DFT results

Within MACE-MPA-0 (machine-learned potential), Li₆O₂ClBr (P4/mmm) is found to have an average volume per atom of 12.4 A^3/atom.